Calculated properties

- galena (lead sulphide) (Fm-3m, No. 225): DFT-HSE06 calculated band gap 0.86 eV; vs experimental value: band gap 0.4 eV (bulk)
- ordered ZnSe0.8Te0.2 (I-4m2, No. 119), (100) facet, slab thickness = 6.2 Å: DFT-PBE calculated smallest direct gap 1.543 eV
- ordered Hf0.75Zr0.25O2 (Pmm2, No. 25), neutral O monovacancy (V(O)) (site 1 of 6), periodic cell with 48 atoms: DFT-HSE06 calculated widest gap near the Fermi level 3.320 eV, calculated gap between filled and empty levels 2.141 eV
- ordered Cd0.25Zn0.75Te (P3m1, No. 156), neutral Cd self-interstitial (Cd(i)), periodic cell with 32 atoms: DFT-PBEsol largest shift of a host atom 0.316 Å
- β-elemental tin (I41/amd, No. 141), (110) facet, slab thickness = 4.1 Å: RPBE calculated band gap 0.00 eV; vs experimental value: bulk Sn (I41/amd): band gap 0 eV (a metal, no gap)
- ordered Si1.5Ge0.5C (I-4m2, No. 119), (100) facet, slab thickness = 8.2 Å: DFT (LDA) (remark: doubtful: it includes the strain energy of another functional's geometry) surface energy 1.55 J/m2
- sodium zinc orthosilicate (Pc, No. 7): MACE-MPA-0 (machine-learned potential) energy of formation -2.28 eV/atom
- α-cristobalite germanium oxide, (001) facet, slab thickness = 14.4 Å: SCAN electron affinity 5.67 eV